Simulation summary

| Compound | Case | Theory | Remark | Electron Schottky barrier shift (positive if the effective work function rises) [eV] |
|---|---|---|---|---|
| N_O in the TiN(001)–m-HfO2(010)–TiN(001) capacitor stack with 3.7 surplus O per nm² | interface 1, m-HfO2 side, 4.3 Å from the electrode's surface plane, site bonded to 3 Hf, 9.4×10¹³ /cm² | HSE06 | one site in one model; only its sign was checked against measurements | 0.16 |
| substitutional Nb at the Al site in amorphous Al2O3 between two Ru(0001) electrodes | interface #1, 2.1 Å from the electrode's outermost atomic layer, first shell of 3 O and 2 Ru, 10.5×10¹³/cm² | r2SCAN | one site in one model; only its sign was checked against measurements | 0.00 |
| La on the Si sublattice in amorphous HfO2/amorphous SiO2 between TiN(001) electrodes with 1.7 excess O per square nanometre | 3.5 Å from the electrode's outer plane at interface 2 (with the amorphous SiO2), in the amorphous SiO2, at a site bonded to 4 O, 8.6×10¹³ per cm² | LAK | one site in one model; the defect moves or rebonds away from this site; includes another atom's leaving its site; only its sign was checked against measurements | 0.68 |